Calculated properties

According to PBEsol ΔSCF on r2SCAN+rVV10 geometries, a surface Sb atom (bonded to 3 Ga; level with the surface's top heavy atom; one of 6 alike) of bare GaSb(110) (remark: its calibration, in a metal, may not carry over; less sure, as electrons probably drifted into a level that the hole pulls down) has a Sb 3d5/2 binding energy (referenced to the vacuum level, calibrated to one measured line) of 532.28 eV.
According to PBEsol ΔSCF on r2SCAN+rVV10 geometries, a Sb atom (bonded to 3 Br) of gaseous antimony tribromide (SbBr3) (isolated molecule) (remark: its lab check passed, but lacked some of these elements; its calibration, in a metal, may not carry over) has a Sb 3d5/2 binding energy (referenced to the vacuum level, calibrated to one measured line) of 537.15 eV.